Computed values

compound & space group & system & theory & remark & result \\
\hline
MoNbS$_{3}$Se & P3m1 & under 6 GPa pressure & r2SCAN+rVV10 & - & density of states within about 0.2 eV of the Fermi level 0.408 states/eV per atom \\
TaNbAl4 & P2 & on the lattice of TaNbSi4 & revPBE & - & density of states within about 0.4 eV of the Fermi level 0.736 states/eV per atom \\
InGaAsSb & Pmm2 & - & DFT-PBE & without LO-TO splitting & highest zone-center phonon frequency 214 cm-1 \\
MgO$_{2}$Sn & P2$_{1}$/m & +1% [010] uniaxial strain & DFT-PBEsol & - & volume 16 Å³/atom \\
CsRbBi2F8 & P2/m & - & DFT-PBEsol & - & lattice constant a 7.244 Å; lattice constant b 4.174 Å; lattice constant c 7.876 Å; density 5.778 g/cm³; mean distance to the nearest neighbour 2.404 Å; β of the conventional cell 107.9 ° \\
NbS$_{4}$Ta & P$\bar{3}$m1 & ε = +2.4% along [1$\bar{1}$00], all other strain components zero & PBE+D3(BJ) & - & density of states within about 0.4 eV of the Fermi level 0.493 states/eV per atom; energy relative to the unstrained cell 5.059 meV/atom; uniaxial stress, positive in tension 3.858 GPa \\
Fe$_{2}$MnNi$_{5}$Pd$_{4}$ & Pmm2 & biaxial ε$_{∥}$ = +2%, (001) plane & PET-OMat-S (machine-learned potential) & - & energy relative to the unstrained cell 5.976 meV/atom; mean in-plane stress, positive in tension 3.572 GPa \\
Al$_{2}$Cu & P$\bar{3}$m1 & - & DFT (LDA) & without LO-TO splitting & highest zone-center phonon frequency 350 cm-1 \\
AsF$_{5}$ & I4/m & - & r2SCAN+D3(BJ) & - & lowest optical phonon at the zone centre (negative if imaginary) -104.5 cm⁻¹; mean electronic relative permittivity 2.097; long-wavelength refractive index (mean over directions) 1.448; birefringence (extraordinary less ordinary index) 0.066 \\
Ag & R$\bar{3}$m & under 4 GPa pressure & DFT-r2SCAN & - & change in volume -3.437 % \\
Al$_{2}$CuPt & P4/mmm & - & DFT-PBEsol & - & lowest optical phonon at the zone centre (negative if imaginary) 97.64 cm⁻¹ \\
C$_{2}$HgTi$_{2}$ & P4mm & -1.5% [110] uniaxial strain & DFT-PBEsol & - & density of states within about 0.2 eV of the Fermi level 0.270 states/eV per atom \\
HfO$_{6}$PbSc$_{2}$ & Pmn2$_{1}$ & - & RPBE & - & hole mass (harmonic mean over directions) 1.896 m_e \\
Ga2STe2 & - & sheet, on the lattice of Sb2STe2 & DFT-PBE & doubtful & work function 6.0 eV \\
MgLu2O4 & I4/mmm & - & DFT-PBE & - & mean electron effective mass 0.35 m_e \\
Al$_{2}$Ba$_{3}$Si$_{2}$ & Immm & +3% biaxial strain in (100), no Poisson relaxation & DFT-PBEsol & - & density of states within about 0.2 eV of the Fermi level 0.502 states/eV per atom; energy relative to the unstrained cell 13.74 meV/atom; mean in-plane stress, positive in tension 2.271 GPa \\